DFT results

According to mBJ, a neutral Li interstitial in BaVAsO6 (P312) (27-atom cell) has a total magnetization of the cell of 1 μB and a largest local magnetic moment (spin contribution) of 0.325 μB. At the MS0 level, the (001) surface of In6 Ir4 Sr1 (#121) (15.0 Å film) shows a density of states N(E) averaged over approximately E_F ± 0.2 eV of 0.711 states/eV per atom. According to DFT (r2SCAN), a neutral O vacancy (next to 1 Fe) in Fe1 O8 Ru1 Sr4 (#65) (28-atom cell) has a density of states N(E) averaged over approximately E_F ± 0.4 eV of 0.164 states/eV per atom, a spin polarisation of the electronic states near the Fermi level of -95.83 %, a total magnetization of the cell of 14 μB and a largest local magnetic moment (spin contribution) of 3.907 μB. According to SevenNet-0 (machine-learned potential), Ag incorporated on the Mn sublattice (7-fold site) in MnSe (manganese selenide) (#25) (1 in 12) (remark: doubtful: the cells may differ in a second way, such as a distortion that only some of them made, so their differences needn't come from the stated change) has a substitution energy of 0.0 eV. At the DFT (LDA) level, Ag substituting for Pd in Pd2Sn4Sb (R-3m) (1 in 8) (remark: doubtful: it includes the strain energy of another functional's geometry) shows a substitution energy of 1.3 eV. According to DFT (LDA), the (100) surface of H1 I2 K1 (#140) (7.9 Å film) has a surface energy γ of 0.2 J m-2. At the DFT (r2SCAN) level, Cl incorporated on the N sublattice in w-boron nitride (#186) (1 in 36) shows a total magnetization of the cell of 1.919 μB and a largest local magnetic moment (spin contribution) of 0.160 μB. At the DFT (r2SCAN) level, a (010)-oriented film of NaGaO2 (sodium gallate) (about 7 Å thick, with Cu for the outermost Na) shows a conduction band minimum below the vacuum level of 3.9 eV. At the r²SCAN+D3(BJ) level, the (100) surface of Hf1 Ir2 Sc1 (#139) (8.8 Å film) shows an E_vac − E_F of 4.3 eV. According to DFT (LDA), the (110) surface of Ir1 Nb1 Ti1 V1 (#216) (13.1 Å film) has a density of states N(E) averaged over approximately E_F ± 0.2 eV of 0.886 states/eV per atom. At the hybrid DFT (HSE06) level, the (0001) surface of Ta3 Te4 (#176) (8.9 Å film) shows a calculated E_gap of 0.0 eV. At the optB88-vdW level, the (001) surface of H1 N1 Sr1 (#63) (13.6 Å film) shows an IP of 2.9 eV. According to DFT-PBEsol, a neutral Mg vacancy in MgHfO3 (R-3) (70-atom cell) has a total magnetization of the cell of 2 μB and a largest local magnetic moment (spin contribution) of 0.216 μB. At the HISS level, Ga1 In1 N3 Sc1 (#164) shows a calculated max. energy gap near E_F of 3.345 eV and a calculated ε(lowest unoccupied) − ε(highest occupied) of 3.345 eV. According to r²SCAN+SOC, Al incorporated on the Ga sublattice in Ga1 Mg2 Rh1 (#194) (1 in 8) has a density of states N(E) averaged over approximately E_F ± 0.4 eV of 0.497 states/eV per atom. At the DFT (LDA) level, the (010) surface of Ba1 Cu2 Sb2 Se6 (#2) (6.8 Å film) shows a calculated smallest direct gap of 0.564 eV. According to hybrid DFT (HSE06), a neutral As vacancy (site 2 of 2) in Al5 As2 Ga1 Sb4 (#156) (48-atom cell, from the pure elements) (remark: doubtful: it includes the strain energy of another functional's geometry) has an energy of formation of 4.3 eV. According to DFT (r2SCAN), GdVO4 (gadolinium vanadate) (#141) has a largest local magnetic moment (spin contribution) of 6.751 μB. At the r²SCAN+D3(BJ) level, a neutral Zr-on-Nb antisite in N6 Nb1 Ti4 Zr1 (#156) (48-atom cell) (remark: doubtful: the cells may differ in a second way, such as a distortion that only some of them made, so their differences needn't come from the stated change) shows a density of states N(E) averaged over approximately E_F ± 0.4 eV of 0.383 states/eV per atom. According to r²SCAN+rVV10+SOC, Br4 Cl2 Ti1 Tl2 (#12) (remark: doubtful: it includes the strain energy of another functional's geometry) has an E_form of -1.4 eV/atom. At the vdW-DF2 level, the (100) surface of Lu1 Pb2 (#139) (7.7 Å film) (remark: doubtful: it includes the strain energy of another functional's geometry) shows a surface energy γ of 0.5 J m-2. At the DFT-PBEsol level, ordered Zr2Al0.5In0.5 (#38) shows a v_t (polycrystal) of 2.810 km s⁻¹ and a Θ_D (elastic) of 339.3 K. According to OFR2, Ge11 Hf20 Mo1 (#38) has a density of states N(E) averaged over approximately E_F ± 0.4 eV of 0.574 states/eV per atom. According to DFT (LDA), TlCuBiCl6 (C2) (remark: doubtful: the gap is so narrow that the bands may be inverted) has a harmonic mean of the directional hole effective masses of 1.750 mₑ. According to BEEF-vdW, the (010) surface of Co1 Hf6 Pd2 (#38) (20.6 Å film) has an E_vac − E_F of 4.3 eV. According to DFT (r2SCAN), In3 Sn5 (#47) has a density of states N(E) averaged over approximately E_F ± 0.4 eV of 0.482 states/eV per atom. According to BEEF-vdW, Al3 Cu3 Nb1 Ni3 Ti2 (#44) has a density of states N(E) averaged over approximately E_F ± 0.4 eV of 0.412 states/eV per atom and an E_mix (ref. TiNiCuAl and NbNiCuAl, both F-43m) of -15.09 meV atom⁻¹. At the vdW-DF3-opt1 level, a nanosheet of C1 F2 Sc2 (#166) (1 layer) shows a conduction band minimum below the vacuum level of 4.2 eV. At the r²SCAN+D4 level, the (11-20) surface of ordered InP0.6As0.4 (#166) (5.8 Å film) (remark: doubtful: it includes the strain energy of another functional's geometry) shows a surface energy γ of 0.8 J m-2. According to DFT-PBEsol, Na incorporated on the Sn sublattice in rutile tin dioxide (#136) (6.25% Na) (remark: doubtful: the moment doesn't fit the electron count, so bands are partly filled on this k-mesh) has a total magnetization of the cell of 2.736 μB and a largest local magnetic moment (spin contribution) of 0.321 μB. At the DFT (r2SCAN) level, the (010) surface of La1 O2 (#12) (8.2 Å film) shows an IP of 3.9 eV. At the DFT (r2SCAN) level, the (100) surface of Co3 Ga2 Ge2 (#71) (7.8 Å film) shows a surface energy γ of 1.3 J m-2.